Simulation summary

At the revTPSS level, Cr4CN3 [Cmmm] (remark: not the ground state) shows an average DOS within approximately ±0.4 eV of the Fermi level of 0.772 states/eV per atom, a spin polarisation of the electronic states near the Fermi level of 49.36 % and a maximum local spin moment of 2.109 μB.

According to PET-OMat-S (machine-learned potential), CoFePd [P3m1] has an elastic constant C11 of 223.8 GPa, an elastic constant C12 of 105.8 GPa, an elastic constant C13 of 118.3 GPa, an elastic constant C33 of 285.5 GPa, an elastic constant C44 of -10.46 GPa and a highest Γ-point phonon frequency of the simulation cell of 242.0 cm⁻¹.

According to r²SCAN, a freestanding sheet of Bi2SeTe2 (two monolayers stacked with a 180° twist, tellurium above tellurium) (remark: doubtful) has a VBM depth below vacuum of 5.95 eV.

According to SCAN, LaYO3 [P-3m1] (2 + 2 superlattice) has a calculated energy band gap of 4.15 eV.

According to PBE+D4, a sheet of Bi2Se3 has a calculated energy band gap of 0.95 eV.

According to PBE+D3(BJ), a freestanding sheet of Sb2Te3 (antimony(III) telluride) has a CBM depth below vacuum of 4.13 eV.

According to GGA-PBEsol, ordered Al0.5Ga0.5P0.5As0.25Sb0.25 [Cm] (SL with (m, n) = (4, 4)) has an average volume per atom of 22.9 Å^3/atom.

According to r²SCAN, MoTiV [Imma] has an average DOS within approximately ±0.4 eV of the Fermi level of 0.866 states/eV per atom.

According to RPBE, AlIn2MnO6 [P-6m2] (SL with (m, n) = (1, 1)) has an average DOS within approximately ±0.4 eV of the Fermi level of 0.088 states/eV per atom, a spin polarisation of the electronic states near the Fermi level of -0.63 % and a maximum local spin moment of 3.385 μB.

At the PET-MAD-S 1.6 (machine-learned potential) level, ordered InAs0.25P0.25Sb0.5 [P-42m] (SL with (m, n) = (1, 1)) shows an average volume per atom of 30.8 Å^3/atom.

According to PBE+D3(BJ), a sheet of TaS2 (two layers, turned 180°, S over S) has an a of 3.307 Å, an average nearest-neighbor distance of 2.470 Å, a height difference Δz between the highest and lowest atoms of 9.627 Å and a spacing d between monolayer centers in the bilayer of 6.484 Å.

At the PBE+D3(BJ) level, a freestanding sheet of ZrS2 (zirconium disulfide) (two monolayers stacked with a 180° twist, sulfur above sulfur) shows an a of 3.637 Å, an average nearest-neighbor distance of 2.556 Å, a height difference Δz between the highest and lowest atoms of 9.190 Å and a spacing d between monolayer centers in the bilayer of 6.270 Å.

At the PBE+D3(BJ) level, a freestanding sheet of GeSSe shows an a of 3.506 Å, an average nearest-neighbor distance of 2.479 Å and a height difference Δz between the highest and lowest atoms of 2.910 Å.

At the r²SCAN level, TiTaSiGe [Pmm2] (remark: doubtful: it includes the strain energy of another functional's geometry) shows an E_f of -0.31 eV/atom.

According to LDA, ZrWSn2Se8 [C2/m] has an E_f of -0.52 eV/atom.

At the optB88-vdW level, a freestanding sheet of BiSSbTe2 (two monolayers in the same orientation, tellurium above tellurium) (remark: doubtful) shows a CBM depth below vacuum of 4.43 eV.

At the SevenNet-l3i5 (machine-learned potential) level, Fe4CoNiPt2 [Pmmm] (1 + 1 superlattice) shows an average volume per atom of 12.8 Å^3/atom.

According to RPBE, Cd2EuSb2 [P-3m1] has a maximum local spin moment of 7.013 μB.

According to GGA-PBEsol, ordered Sn0.5Ge0.5S [Cmc21] has a harmonic average of the effective mass of holes over crystal directions of 0.330 m0.

According to LDA, PdRh [Pmmm] (SL with (m, n) = (3, 3)) has an average DOS within approximately ±0.4 eV of the Fermi level of 1.495 states/eV per atom.

At the LDA level, ordered Na2Si0.5Ge0.5O3 [Cm] (SL with (m, n) = (1, 1)) shows a mass per unit volume of 3.130 g/cc, an average nearest-neighbor distance of 1.860 Å, an a of 6.072 Å, a lattice constant b of 10.57 Å, a lattice parameter c of 4.771 Å and a conventional unit-cell parameter β of 90.10 deg.

At the r²SCAN level, BiLiS2 [P4/mmm] shows an E_f of -0.79 eV/atom.

At the AM05 level, TaNbPSbS2 [Cm] (1 + 1 superlattice) (remark: doubtful: the average over energy may be far from the value at the Fermi level itself, and can even change the other way) shows an average DOS within approximately ±0.4 eV of the Fermi level of 0.404 states/eV per atom.

According to GGA-PBE, a freestanding sheet of C (carbon) (remark: doubtful) has an electron work function of 4.25 eV.

At the GGA-PBEsol level, B2CoFe [Pmn21] shows an average DOS within approximately ±0.4 eV of the Fermi level of 0.683 states/eV per atom, a spin polarisation of the electronic states near the Fermi level of -49.04 % and a maximum local spin moment of 1.231 μB.

According to GGA-PBE, ordered Cd0.5Hg0.5Te [P3m1] has an average volume per atom of 36.7 Å^3/atom.

According to LDA, a freestanding sheet of CdF2 (cadmium fluoride) (two monolayers stacked with a 180° twist, fluorine above fluorine) has an interlayer binding energy of the bilayer of 0.083 J m-2.

At the PET-MAD-S 1.6+D3(BJ) (machine-learned potential) level, 1T-SSeSn shows a bulk modulus B_0 of 38 GPa.

At the GGA-PBEsol level, ordered Mo0.5W0.5O3 [P4mm] (SL with (m, n) = (1, 1)) shows an average volume per atom of 13.9 Å^3/atom.

At the RPBE level, FeW [P4/mmm] (SL with (m, n) = (3, 3)) shows a net magnetization of 0.95 Bohr magnetons per atom.

According to LDA, MnFe3Pt2Ni2 [Amm2] has an average DOS within approximately ±0.4 eV of the Fermi level of 1.126 states/eV per atom, a spin polarisation of the electronic states near the Fermi level of -25.60 % and a maximum local spin moment of 3.100 μB.

According to GGA-PBEsol, Al2As2BiIn2Sb [Pmm2] (SL with (m, n) = (2, 2)) has an E_f of -0.12 eV/atom.